Calculated properties

Q: What does GGA-PBEsol give for AgPdZnSi2 in C2 (remark: doubtful)?
A: The enthalpy of mixing ΔH_mix from the C2/m end members Pd2ZnSi2 and Ag2ZnSi2 is 0.150 meV atom⁻¹.